GGA-PBE run on HgZnSeTe (space group R3m) finished: volume = 30.4 Å³/atom